Simulation summary

At the r2SCAN+rVV10 shifted to the HSE06 gap level, C7H10N2O2 (space group P-1) shows a refractive index for 589 nm light polarised at an angle of 57° to the b-axis of 1.55, a refractive index for 589 nm light polarised at an angle of 42° to the b-axis of 1.69 and a principal index of refraction at λ = 589 nm with vibration direction 32° from c of 1.76.
According to DFT-r2SCAN, Ga4Ir3La (space group P4/mmm) has a main component Vzz of the EFG tensor at La of 15.8 ×10²¹ V/m², an EFG asymmetry parameter η at the La site of 0.00, a La quadrupolar coupling magnitude of 78.5 MHz, a highest zero-field quadrupole resonance frequency of the La nuclei of 16.8 MHz, a main component Vzz of the EFG tensor at Ga of -1.23 ×10²¹ V/m² and an EFG asymmetry parameter η at the Ga site of 0.54.
At the DFT-r2SCAN level, Y3CS2 (space group Immm) shows an Y 4d electron count per atom (filled states) of 2.0, a C 2p electron count per atom (filled states) of 3.4, a mean energy of the filled carbon 2p states measured from the Fermi level of -2.18 eV, a S 3p electron count per atom (filled states) of 4.7 and a mean energy of the filled sulfur 3p states measured from the Fermi level of -5.10 eV.
According to r2SCAN+rVV10, AuCa3Sb2 (space group Pnma) has an average Bader volume per Ca atom of 15.7 Å³, an average Bader volume per Au atom of 32.6 Å³ and an average Bader volume per Sb atom of 45.0 Å³.
At the DFT-HSE06 level, ReCaBr6 (space group R-3) shows a calculated smallest direct gap of 2.53 eV.
At the DFT-r2SCAN level, Co4NiIn5 (space group P4/mmm) shows a D(EF) of 0.50 per eV per atom.
At the DFT-r2SCAN level, Ni2RuPdAl4 (space group R-3m) shows a maximum ρλ over the transport axes of 18.7 ×10⁻¹⁶ Ω m².
At the r2SCAN shifted to the HSE06 gap level, Pr2SiO7C (space group P-1) shows a long-wavelength refractive index of 1.80, an optical dielectric constant of 3.25, a RI at 589 nm of 1.82, a Δn (long-wavelength limit) of 0.088, a double refraction for 589 nm light of 0.093 and a νd of 57.